compound	space group	case	functional	remark	result
Zn₃S₂Se	R3m	-	DFT-PBEsol	without LO-TO splitting	ω_max(Γ) 333 cm-1
Cs₂SrF₄	I4/mmm	at 1 gigapascals	PET-MAD-S 1.6 (machine-learned potential)	-	V/N 23.4 Å^3/atom